Simulation summary

formula  symmetry  system  functional  result
PtSn2Se6  P-31m, trigonal  P_Se center, site fraction 1/18  r2SCAN+rVV10  theoretical maximum gap around the Fermi energy 0.381 eV; theoretical HOMO-LUMO energy gap ΔEHL 0.266 eV
MoCo4Pt  F-43m  -  DFT-PBEsol  near-Fermi-level density of states (DOS, window half-width ≈ 0.4 eV) 1.478 states/eV per atom; spin polarisation near the Fermi level -43.90 %; largest single-site spin moment (m_max) 0.752 μB